{"formula": "slab of Si0.5Ge0.5(100)-(2×1) with one Cl at each end of every surface dimer", "case": "one impact of a neutral 50 eV Ar atom, θ = 55°, impact parameters 1.64 Å to Cl at 2.0 Å above the top and 1.44 Å to Cl at 1.9 Å above the top, T = 0 K, depth z positive into the slab from the highest host atom, z < 0 above it", "xc": "r²SCAN molecular dynamics", "remark": "one trajectory, not a mean", "kinetic energy of the projectile at t = 106.4 fs [eV]": 22.67}
{"formula": "initially clean asymmetric-dimer Si(100)-p(2×2) with H added to a coverage of 5.1 × 10¹⁴ atoms/cm²", "case": "recoil ejection of H from the surface, single trajectory, topmost H bonded to 1 surface Si atom and given 3.707 eV of kinetic energy along the outward normal, 1.18 nm² supercell, T = 0 K", "xc": "r²SCAN molecular dynamics", "height gained by the hydrogen atom after 2.13 fs [Å]": 0.53, "height gained by the hydrogen atom after 4.93 fs [Å]": 1.05, "height gained by the hydrogen atom after 9.1 fs [Å]": 1.56, "height gained by the hydrogen atom after 15.05 fs [Å]": 2.05}
{"formula": "(0001) face of beta-Si3N4 bearing 6.0 OH and 6.0 NH species per square nanometre", "case": "Cl atom (bonded to Si; one of 5 alike) of intact adsorbed Si2Cl6, θ = 0.67 nm⁻²", "xc": "HSE06 ΔSCF on r²SCAN+rVV10 geometries", "remark": "not checked against measurements; the surface is metastable, as it has a lower form; partly dissociated, with a bond stretched by over 18%; a bond of the surface opens", "Cl 2p3/2 core-electron binding energy shift (ΔCEBE) relative to Cl bound to Si in an isolated Si2Cl6 molecule [eV]": -1.20}
{"formula": "unsupported monolayer h-BN", "case": "one impact of a neutral 25 eV H atom, polar angle 0°, aim 0.1 Å from highest B, trajectory clearing a top B by 0.10 Å and a top N by 1.38 Å, T_slab = 0 K, depth origin at the host's highest atom, positive downward", "xc": "r²SCAN molecular dynamics", "remark": "one trajectory, not a mean", "ΔE_pot at 0.1 fs [eV]": -0.04, "ΔE_pot at 1 fs [eV]": -0.01, "ΔE_pot at 2 fs [eV]": 0.24, "ΔE_pot at 2.9 fs [eV]": 2.92, "ΔE_pot at 3.8 fs [eV]": 22.78, "ΔE_pot at 4.6 fs [eV]": 4.91}
{"formula": "TiN (titanium(III) nitride)", "sg": "Fm-3m", "case": "K impurity, chemical potentials bounded by the elemental phases or spontaneous vacancy formation, competing compounds not considered", "xc": "r²SCAN", "remark": "this method missed its lab check", "equilibrium activation energy Q for diffusion via Ti vacancies in the Ti-rich limit, measured from its lowest-energy site [eV]": 5.79, "equilibrium activation energy for diffusion by the Ti vacancy mechanism, relative to its most stable site (N-rich limit) [eV]": 3.57}
{"formula": "amorphous indium gallium oxide with an atomic In:Ga ratio of 1:1", "case": "O atom (bonded to 2 In and 1 Ga; 3.90 Å from the defect) at an O vacancy (charge +2; the missing O was bonded to 1 In and 2 Ga; nearest metals Ga at 2.1 Å, In at 2.3 Å, Ga at 2.4 Å, Ga at 3.0 Å and In at 3.5 Å)", "xc": "r²SCAN", "remark": "not checked against measurements; a learned potential made the glass; without the cell's charged background, about 0.2 eV higher per unit of positive charge; with the core hole its sign may differ", "initial-state O 1s core-level shift (CLS) from the mean O binding energy in the defect-free film [eV]": 0.22, "initial-state O 1s core-level shift (CLS) from the same atom's binding energy in the pristine structure [eV]": -0.04}
{"formula": "bilayer of α-In2Se3-type Ga2Te3 (fourfold side down) on α-In2Se3-type Ga2Te3 (fourfold side up) in AcBbA CbBaC stacking", "case": "atomic planes listed from the bottom, A/B/C for anions and a/b/c for cations", "xc": "optB86b-vdW", "remark": "not checked against measurements; rough, as the gap is nearly or fully closed; a layer's own planes slip at some shifts, so it may keep its form only by symmetry; sensitive to the choice of valence shells", "energy relative to AcBbA BaAcB stacking [meV per unit cell]": -9.26, "distance from the top atomic plane of the lower layer to the bottom atomic plane of the upper layer [Å]": 3.325}
{"formula": "F out-diffusion at the stepped Rh(211) surface", "case": "F coverage 5.6 nm⁻² (4 per cell), least strongly bound atom, lowest-energy site at depth 2.15–4.3 Å → lowest-energy subsurface site at depth ≤ 2.15 Å, others stay on the surface", "xc": "BEEF-vdW on rescaled rev-vdW-DF2 geometries", "remark": "not checked against measurements; the saddle leads to a state with a displaced host atom; not the effective barrier, as the route passes a lower minimum that would trap the atom", "E_TS − E_IS without zero-point energy [eV]": 0.20}
{"formula": "HfZrO4", "sg": "Pc", "case": "Ta on Hf's site next to a vacancy of Zr, an ordered alloy, in its lowest form at each charge", "xc": "r²SCAN", "remark": "not checked against measurements", "lowest principal elastic dipole moment at charge -3 and E_F = E_v (positive sign: defect expands the lattice) [eV]": 0.0, "elastic dipole P_mid (intermediate eigenvalue, positive for outward expansion of the crystal), charge -3, E_F = VBM [eV]": 11.2, "maximum principal elastic dipole, charge -3, E_F − E_VBM = 0 (positive for expansion) [eV]": 13.0}
{"formula": "oxygen vacancy with an added hydrogen atom near the interface of Al2O3 deposited on In0.5Ga0.5As(110)", "case": "0.3 Å from Al2O3/In0.5Ga0.5As interface 1 on the upper (110) face of In0.5Ga0.5As, within the amorphous Al2O3", "xc": "r²SCAN", "remark": "one site in one model; shallow levels aren't counted; the passivant doesn't stay bonded at the defect; includes a wider rearrangement of the stack; its depth differs with its charge", "stable charge state q for E_F anywhere in the In0.5Ga0.5As band gap [e]": 1}
{"formula": "the reactant complex of the gas-phase abstraction Rh(EtCp)(CO)2 + F → Rh(cyclo[C(CHCH3)CHCHCHCH])(CO)2 + HF", "case": "doublet", "xc": "ωB97X-D3(BJ)", "entropy relative to the separated reactants at 298 K and 1 bar [J/(mol K)]": -118.7, "Rh–F distance for the extra bond between the two reactants [Å]": 2.21, "Mayer bond index of the additional Rh–F bond joining the two reactants": 0.61, "Σq_Hirshfeld (atoms of reactant 1) [e]": 0.45, "net spin population on the first reactant fragment": 0.78}
{"formula": "amorphous In-Ga-Zn oxide (In:Ga:Zn = 2:1:2)", "case": "In atom (bonded to 4 O at 1.99 to 2.10 Å), defect-free, quenched sample 6", "xc": "HSE06 on r²SCAN geometries", "remark": "such values missed their lab check, which had only other elements; a learned potential made the glass; the sign means little, as η is near 1", "¹¹⁵In NMR quadrupolar coupling parameter C_Q [MHz]": -242}
{"formula": "reactant complex of the gas-phase protolysis Cu(iPr-amd) + (CH3)2NNH2 → Cu(CH3N(CH3)NH) + HiPr-amd", "case": "singlet; HiPr-amd: N,N'-diisopropylacetamidine, iPr-amd: N,N'-diisopropylacetamidinate", "xc": "r²SCAN-D4//ωB97X-D3(BJ)", "remark": "not checked against measurements", "H_rel (298 K, separated reactants as zero) [kJ/mol]": -152.3}
{"formula": "amorphous indium gallium oxide with an atomic In:Ga ratio of 3:1", "case": "O atom (neighbours Ga at 1.86 Å (which has 4 O), In at 2.05 Å (4 O), In at 2.37 Å (6 O); 2.42 Å from the defect) at an O vacancy (charge 0; the missing O was bonded to 2 In and 1 Ga; nearest metals In at 1.6 Å, Ga at 1.6 Å, In at 2.3 Å, In at 3.2 Å and Ga at 3.5 Å)", "xc": "LAK on r²SCAN geometries", "remark": "such values missed their lab check; a learned potential made the glass", "NQCC C_Q for ¹⁷O [MHz]": 4.91, "η_Q": 0.32}
{"formula": "Ir(CH2CHCH2)3(ads) → Ir(CH2CHCH2)2(CH2CCH2)(ads) + H(ads) on Ir(111) at a CH2CHCH2 precoverage of 1.9 nm⁻²", "case": "A = 1.61 nm²", "xc": "harmonic transition-state theory on r²SCAN+rVV10//rev-vdW-DF2", "remark": "the same calculation in rev-vdW-DF2 missed its lab check on clean surfaces' barriers; may be too fast, as any rise to the separated fragments isn't counted", "log10 of the forward rate constant in s⁻¹ at 200 °C": 9.8, "log10 of the forward rate constant in s⁻¹ at 300 °C": 10.3, "log10 of the forward rate constant in s⁻¹ at 400 °C": 10.6}
{"formula": "HfO2 in the polar orthorhombic phase (space group Pca2_1, No. 29) with uncompensated V_O on 1.56% of O sites", "case": "(001) orientation, 0% equibiaxial strain, Hf32O63 simulation cell, homogeneous switching through the tetragonal (T) phase", "xc": "HSE06 on r²SCAN+rVV10 geometries", "calculated E_g (at the transition state) [eV]": 2.7}